When Ta3Mo5 [Immm] is calculated with r²SCAN, the resistivity–mean free path product along the worst axis is 13.6 ×10⁻¹⁶ Ω m².

We ran r²SCAN on Sc2Au4Al3 [Cmce] and found that its resistivity–mean free path product along the worst axis is 41.0 ×10⁻¹⁶ Ω m².

We ran r²SCAN on Ba8SrAu5 [C2/m] and found that its resistivity–mean free path product along the worst axis is 49.3 ×10⁻¹⁶ Ω m² and its spin polarization of the current is -4 %.

We ran r²SCAN on Sc2Ta4C3P3 [C2/c] and found that its resistivity–mean free path product along the worst axis is 42.3 ×10⁻¹⁶ Ω m².

When Ta3CrGa2C2 [P3m1] is calculated with r²SCAN, the resistivity–mean free path product along the worst axis is 169 ×10⁻¹⁶ Ω m².

We ran r²SCAN on Ca2Pd2Al [Immm] and found that its resistivity–mean free path product along the worst axis is 34.2 ×10⁻¹⁶ Ω m².

When Sr2Pd2Au [Immm] is calculated with r²SCAN, the resistivity–mean free path product along the worst axis is 28.5 ×10⁻¹⁶ Ω m².

We ran r²SCAN on RhCu2Au [P4/mmm] and found that its resistivity–mean free path product along the worst axis is 15.4 ×10⁻¹⁶ Ω m².

When CuP2 [Pna21] is calculated with r²SCAN, the resistivity–mean free path product along the worst axis is 32.4 ×10⁻¹⁶ Ω m².

When SrNiCuSi2 [I-4m2] is calculated with r²SCAN, the resistivity–mean free path product along the worst axis is 10.8 ×10⁻¹⁶ Ω m².

When Y3Mg2 [R-3c] is calculated with r²SCAN, the resistivity–mean free path product along the worst axis is 27.3 ×10⁻¹⁶ Ω m² and the spin polarization of the current is 4 %.

We ran r²SCAN on Ti6Sn2N [P-3m1] and found that its resistivity–mean free path product along the worst axis is 47.9 ×10⁻¹⁶ Ω m².

When ZrNb3V8 [P3m1] is calculated with r²SCAN, the resistivity–mean free path product along the worst axis is 15.6 ×10⁻¹⁶ Ω m².

When La4Ni3FeO12 [P-1] is calculated with r²SCAN+U, the resistivity–mean free path product along the worst axis is 38.3 ×10⁻¹⁶ Ω m² and the spin polarization of the current is 100 %.

We ran r²SCAN on Mg14ZnGa [P-6m2] and found that its resistivity–mean free path product along the worst axis is 14.7 ×10⁻¹⁶ Ω m².

We ran r²SCAN on Sc5NiRu4 [P4/mmm] and found that its resistivity–mean free path product along the worst axis is 10.6 ×10⁻¹⁶ Ω m².